[HSE] alpha-GaN, complex formed by Mg at the Ga position and Ca at the Ga position, charge 0, spin 1, about C1 symmetry, nucleus: N with 2 Ga at 1.93 Å, 1 Mg at 2.09 Å and 1 Ca at 2.23 Å, with the most spin: p contribution to the site's PAW-sphere spin magnetisation = 0.516 electrons
[DD-PBE0 on HSE06 geometries] hexagonal La2O3 (P-3m1, #164), Y at the La position, q = -1, S = 1/2, approximate Cs symmetry (remark: the defect's images may have set the spin's place): integrated spin density summed over all La sites = 0.45 electrons, integrated spin density summed over all O sites = 0.48 electrons, integrated spin density summed over all Y sites = 0.06 electrons
[r²SCAN+rVV10] bare buckled-dimer Si(100)-p(2×2) surface, band of the Hf-N stretch of N bonded to two C and Hf (mixed with the symmetric Hf-C stretch of CH bonded to two C and Hf; the lower in wavenumber of 2 such; one mode per cell) at the reacting site after the step HfCp(NMe2)3 → Hf(C5H5)(NMe2)2* + NMe2*, simulation cell of 1.2 nm² (remark: not checked against measurements; the product may have lower forms): surface-normal component of the infrared intensity per cell = 0.6 km/mol
[r²SCAN] CuAl2 (I4/mcm, #140), interstitial C paired with Ru substituting for Cu, θ phase, supercell of 96 sites, pair separation 5.74 Å, no common host neighbour, C coordinated by 4 Al (remark: not checked against measurements; may not be converged with the k-mesh): E_bind (> 0 attractive, < 0 repulsive) = -0.022 eV
[rev-vdW-DF2] bare Ru(0001), band of the bend of CH bonded to two C and Ru (the 6th highest in wavenumber of 7 such; 3 modes per cell) at the reacting site after the step C5H5* → C5H4* + H* (earlier: Cp is adsorbed alone), 1.0 nm² cell (remark: such values missed their lab check in r2SCAN+rVV10; the product may have lower forms): intensity-weighted mean harmonic frequency = 740 cm⁻¹
[r²SCAN-D4//ωB97X-D3(BJ)] gas-phase oxidative addition of HF to Ru(CO)4 to form RuHF(CO)4 (remark: the same calculation in ωB97M-V missed its lab check on activation energies): singlet TS enthalpy relative to isolated reactants (T = 298 K) = 48.3 kJ/mol
[PW6B95-D3(BJ)//ωB97X-D3(BJ)] reactant complex of the gas-phase protolysis Sc(N(CH3)2)3 + HI → Sc(N(CH3)2)2I + HN(CH3)2, spin multiplicity 1 (remark: not checked against measurements): enthalpy change from the free reactants at 298 K = -40.3 kJ/mol
[harmonic transition-state theory on r²SCAN+rVV10//rev-vdW-DF2] elementary step Si3H8* → SiH3SiH2* + SiH3* over Co/Si-terminated CoSi(100) at an iPr-dad precoverage of 0.6 per nm², 1.56 nm² cell, iPr-dad: 1,4-diisopropyl-1,4-diazabutadiene (remark: the same calculation in rev-vdW-DF2 missed its lab check on clean surfaces' barriers; the energy of spin polarization is rev-vdW-DF2's; the slab's lower magnetic state isn't used): log10 of the reverse rate constant in s⁻¹ at 300 °C, per site at unit coverages = 2.7
[PBEsol ΔSCF on r²SCAN+rVV10 geometries] bare, unpassivated (111) Cu2O, C atom (in C5H8N2; bonded to H, C and N; one of 2 alike) of reacted 1,3-dimethylimidazol-2-ylidene (turned into C5H8N2O (with O from the slab, with no bond to the surface)), surface coverage 0.81 nm⁻² (remark: not checked against measurements; another termination may be more stable; the surface is metastable, as it has a lower form; includes a rearrangement of the slab; other products may be lower; less sure, as electrons probably drifted into a level that the hole pulls down): core-level C 1s binding-energy shift (relative to C bonded to H, C and N in gaseous IMe) = 0.41 eV
[harmonic transition-state theory on RPBE//rev-vdW-DF2] MoO2Cl2* → MoOCl2* + O* on I-precovered, Si-terminated tetragonal MoSi2(112) (5.6 I/nm²), A = 1.24 nm² (remark: the surface itself rearranges; the layer rearranges into a higher form than its reference, and a lower one may exist; the search may have missed a lower arrangement of the layer; may be too fast, as any rise to the separated fragments isn't counted): log10(reaction probability per collision from the gas) at 300 °C, site blocking by the layer ignored = -20.5
[a mean-field microkinetic model on rev-vdW-DF2 (worse than guessing on published processes)] three-step thermal ALD of iridium on the Ir(100) surface with an IrCp(COD)–O2–H2 pulse sequence, doses: 10 Pa for 2 s then 100 Pa for 10 s then 100 Pa for 10 s, with 5 s purges, cod: 1,5-cyclooctadiene (remark: this model missed its lab check; the model has no sink for the precursor's carbon, so any that stays limits growth; etching; that may be false, as this functional puts deposition too far uphill; the outcome rests on a by-product's vapour pressure, which is very unsure; etching may be this functional's error): net GPC (Ir, 400 °C) = -5.2 atoms/nm²
[ωB97M-V/SMD//B3LYP-D4 with 12 explicit outer waters] aqueous species Ag(NO3)(OH)(H2O)⁻, T-shaped, singlet, ligand bound by 1 O; ligand, in any protonation state: nitrate: summed IAO partial charge of the outer waters = -0.30 e
[HSE06 on r²SCAN geometries] InGaZnO4 with an amorphous structure, O atom (bonded to 2 In, 1 Ga and 1 Zn; 2.39 Å from the defect) at an O vacancy (charge +2; the missing O was bonded to 1 In, 1 Ga and 2 Zn; nearest metals Zn at 2.2 Å, Zn at 2.4 Å, Ga at 2.5 Å, In at 2.6 Å and Ga at 3.5 Å) (remark: such values missed their lab check; a learned potential made the glass): nuclear quadrupole coupling constant C_Q of ¹⁷O = -3.38 MHz
[r²SCAN with semicore states] amorphous In-Zn-O with In:Zn = 1:3, O atom (bonded to 4 Zn at 1.92 to 2.12 Å), undefected host, quenched structure no. 7 (remark: such values missed their lab check; a learned potential made the glass): nuclear quadrupole coupling constant C_Q of ¹⁷O = 1.80 MHz
[r²SCAN molecular dynamics] MoS2, recoiling Mo atom, 2H polytype, bonded to 6 S, 150-atom cell at 0 K, at r2SCAN+rVV10's lattice, kicked along [0.69 0.31 -1 -0.51], 31° from pointing at a bonded neighbour, on a line that passes 1.2 Å from the S atom 2.1 Å ahead, one trajectory after a recoil of 22.6 eV: recoil atom kinetic energy after 67.83 fs = 3.93 eV, recoil atom kinetic energy after 101.31 fs = 2.72 eV, recoil atom kinetic energy after 152.15 fs = 0.27 eV, recoil atom kinetic energy after 228.12 fs = 0.79 eV, recoil atom kinetic energy after 339.46 fs = 0.30 eV, recoil atom kinetic energy after 509.32 fs = 0.20 eV
[HSE06 on r²SCAN geometries] amorphous multicomponent oxide with In, Ga and Zn cations in a mole ratio of 2:1:3, O atom (bonded to 1 In and 3 Zn; 2.82 Å from the defect) at an O vacancy (charge +2; the missing O was bonded to 1 In and 3 Zn; nearest metals Zn at 1.9 Å, Zn at 2.1 Å, In at 2.5 Å, Zn at 2.6 Å and Zn at 3.1 Å) (remark: such values missed their lab check; a learned potential made the glass): nuclear quadrupole coupling constant C_Q of ¹⁷O = -1.73 MHz
[r²SCAN] Si vacancy near the SiO2/Si0.75Ge0.25(110) interface (Si0.75Ge0.25 strained to Si), at a depth of 8.7 Å in the Si0.75Ge0.25 from interface 1, with 3 Ge + 1 Si as nearest neighbors (remark: one site in one model; shallow levels aren't counted): equilibrium charge state with E_F = E_VBM of Si0.75Ge0.25 = 0.00 e, q (E_F at Si0.75Ge0.25 CBM) = -1 e
[optB86b-vdW on r²SCAN geometries] NbAl3 (I4/mmm), Cu migration by the vacancy mechanism, on Al's site, paired with a vacancy of Al (remark: the same calculation in r2SCAN missed its lab check): activation energy of diffusion at a fixed vacancy concentration = 1.57 eV
[r²SCAN with HSE06 band edges] ordered Ga0.125Al0.875N (Cm, #8), Au interstitial, atomically ordered alloy (remark: a lower state may be missing; a further charge may be stable): most positive stable charge = 1 e, lower end of the stable charge-state range = -1 e
[LAK ΔSCF on r²SCAN geometries] In2O3 with an amorphous structure, O atom (of a hydroxyl; neighbours In at 2.20 Å (which has 6 O), In at 2.26 Å (3 O), In at 2.44 Å (6 O); H at 0.973 Å; 0.97 Å from the defect) at interstitial H (charge -1; as a hydroxyl; nearest metals In at 2.6 Å, In at 2.7 Å, In at 2.8 Å, In at 3.5 Å and In at 3.6 Å) (remark: a learned potential made the glass; the structure isn't a minimum in HSE06; it may ionize in a larger cell; metals trap two of the electrons, and in HSE06 such forms are almost never as stable as charge +1; includes a lasting rearrangement of the glass; without the cell's charged background, about 0.2 eV higher per unit of positive charge): E_B(O 1s) − ⟨E_B(O 1s, defect-free film)⟩ = 2.05 eV
[PBEsol ΔSCF on r²SCAN+rVV10 geometries] bare Mo(110), Si atom (bonded to 2 H and 2 N, and to 4 Mo of the surface) of intact adsorbed SiH2(NHtBu)2, coverage 0.65 per nm² (remark: its lab check passed, but had no case like this; at best metastable, as a reacted form is lower): Si 2p3/2 core-level binding energy relative to E_F (calibrated against one experimental peak) = 100.78 eV
[r²SCAN+rVV10] zinc-blende GaSb (F-43m), I on Sb's site: Q_Bader(I), q = +2 = -0.42 e, Q_Bader(I), q = +1 = -0.41 e, Q_Bader(I), q = 0 = -0.46 e
[optB88-vdW//rev-vdW-DF2] reaction Hf(CH3)2Cp2(g) + 4 SiH3Cl(g) → HfSi(s) + 2 SiCl2(g) + 6 C2H4(g) + SiH4(g) (remark: this method missed its lab check, putting depositions too far uphill): ΔE_el for the reaction = 4.12 eV, reaction free energy at 200 °C with each gas at 1 bar = 1.29 eV, reaction free energy at 300 °C with each gas at 1 bar = 0.65 eV, reaction free energy at 400 °C with each gas at 1 bar = 0.02 eV
[LAK on r²SCAN geometries] amorphous Ga-Zn-O with Ga:Zn = 2:1, Ga atom (bonded to 4 O; 3.46 Å from the defect) at an O vacancy holding one H (charge +1; as H on metal; the missing O was bonded to 3 Ga; nearest metals Ga at 1.8 Å, Ga at 1.9 Å, Ga at 2.9 Å, Ga at 3.5 Å and Zn at 3.5 Å) (remark: such values missed their lab check; a learned potential made the glass; the sign means little, as η is near 1): quadrupole interaction constant C_Q of the ⁷¹Ga nucleus = 7.9 MHz